Calculated properties

amorphous AlOF, vacancy left by removing a top Al atom (originally bonded to 4 F and 2 O) and 3 F, in a rebuilt form of the surface, 1.39 nm² cell; RPBE//r2SCAN+rVV10 (remark: not checked against measurements; one site of one small amorphous model); change in energy once the other metal atoms can change sites: -0.27 eV
fluorinated β-Ga2O3(010) with 11.6×10¹⁴ F/cm², vacancy left by removing a top Ga atom (originally bonded to 3 F and 2 O) and 3 F, surface unit cell of 1.37 nm²; HSE06-D3(BJ)//r2SCAN+rVV10 (remark: not checked against measurements; the surface is metastable, as it has a lower form); change in energy once the other metal atoms can change sites: -1.05 eV
bare Cu2O(111), vacancy left by removing a top Cu atom (originally bonded to 1 O) and putting 1 H in its place, 1.24 nm² cell; HSE06-D3(BJ)//r2SCAN+rVV10 (remark: not checked against measurements; its electronic state is in doubt); change in energy once the other metal atoms can change sites: -0.27 eV
ZnF2(110), vacancy left by removing a top Zn atom (originally bonded to 5 F) and 2 F, 1.65 nm² cell; RPBE//r2SCAN+rVV10 (remark: not checked against measurements); change in energy once the other metal atoms can change sites: -0.57 eV
GaF3(01-12) surface at a six-coordinate site, vacancy left by removing a top Ga atom (originally bonded to 6 F) and 3 F, surface unit cell of 2.01 nm²; rev-vdW-DF2//r2SCAN+rVV10 (remark: not checked against measurements); change in energy once the other metal atoms can change sites: -0.96 eV